Computed values

BaNaSb [P4/nmm, no. 129] by PET-OMat-S (machine-learned potential) (remark: without LO-TO splitting) => highest-frequency Γ mode without LO–TO splitting 174 cm-1
HfRuSi2V [I-4m2, no. 119] by hybrid DFT (HSE06) (remark: doubtful; without LO-TO splitting) => highest-frequency Γ mode without LO–TO splitting 530 cm-1
Pd2Ta [Cmcm, no. 63], +1.6% (001) biaxial strain, out-of-plane dimension fixed by hybrid DFT (HSE06) (remark: doubtful; without LO-TO splitting) => highest-frequency Γ mode without LO–TO splitting 212 cm-1
AlN2Y [C2/m, no. 12] by PET-OMAD-S (machine-learned potential) (remark: without LO-TO splitting) => highest-frequency Γ mode without LO–TO splitting 784 cm-1
MnFe2Ni [P4/mmm], at 2.5 GPa by PET-OMat-S (machine-learned potential) (remark: doubtful: it relaxed to a cell whose proportions differ from the given one's by over 8%; without LO-TO splitting) => highest-frequency Γ mode without LO–TO splitting 298 cm-1
CdHgSSe [R3m, no. 160] by DFT (LDA) (remark: without LO-TO splitting) => highest-frequency Γ mode without LO–TO splitting 265 cm-1
AlCo2Si2 [P-3m1, no. 164], +2% biaxial strain parallel to (0001) by PET-OMat-S (machine-learned potential) (remark: without LO-TO splitting) => highest-frequency Γ mode without LO–TO splitting 433 cm-1
Mg4RhCu [I422] by DFT (PBEsol) (remark: without LO-TO splitting) => highest-frequency Γ mode without LO–TO splitting 289 cm-1